Calculated properties

With DFT-PBE, we obtain for a (110)-oriented surface of B2 CuZn (10.5 Å film) a surface energy of 1.08 J/m².
Calculations on a (11-20)-oriented surface of Mg4SSe3 (R3m, No. 160) (10.3 Å film) with DFT (LDA) yield a surface energy of 0.60 J/m².
Calculations on the (010) surface of NaNO2 (Imm2) (8.1 Å film) with DFT-PBEsol yield an electron affinity of 4.43 eV.
With SevenNet-0 (machine-learned potential), we obtain for InAlO3 (R32, No. 155) a volume of 10.9 Å³ per atom.